At the DFT (LDA) level, a neutral Ta vacancy in K3Ta2NbO9 (P-3m1) (30-atom simulation cell) shows a calculated largest E_g near the Fermi energy of 1.285 eV and a calculated occupied-unoccupied gap of 0.000 eV.
At the SCAN level, ordered Si0.5Ge0.5 (I-4m2) shows a calculated largest E_g near the Fermi energy of 0.680 eV and a calculated occupied-unoccupied gap of 0.680 eV. Measurements on Si0.5Ge0.5 (alloy, amorphous) find an optical gap of 1.45 eV (film, hydrogenated a-Si,Ge:H, about 50 at.% Ge, glow discharge, Tauc plot).
According to PBE+D3(BJ), Se (P3121) (under +3% of biaxial strain in the (0001) plane) has a calculated largest E_g near the Fermi energy of 0.708 eV and a calculated occupied-unoccupied gap of 0.708 eV. In experiments on unstrained Se (P3121), the band gap is 1.8 eV (298 K).
According to PBEsol+U, a sheet of molybdenum diselenide has a calculated largest E_g near the Fermi energy of 1.592 eV and a calculated occupied-unoccupied gap of 1.592 eV.